Calculated properties

r2SCAN+rVV10 run on triclinic C26H26Br2O2P2 (#2) finished: nearest neighbours (H–O) = 1.03 Å, nearest neighbours (C–H) = 1.08 Å, nearest neighbours (C–C) = 1.39 Å, nearest neighbours (P–O) = 1.56 Å, nearest neighbours (H–Br) = 1.98 Å
r2SCAN run on orthorhombic intermetallic Ta5Mn6Al (#71) finished: nearest neighbours (Ta–Mn) = 2.58 Å, nearest neighbours (Mn–Al) = 2.64 Å
r2SCAN+rVV10 run on hexagonal CsKPo2 (#187) finished: nearest neighbours (Po–Po) = 2.98 Å, nearest neighbours (K–Po) = 3.69 Å, nearest neighbours (Cs–Po) = 3.90 Å
r2SCAN run on MnCoRh6 (P4/mmm) finished: nearest neighbours (Rh–Rh) = 2.64 Å, nearest neighbours (Co–Rh) = 2.65 Å, nearest neighbours (Mn–Rh) = 2.67 Å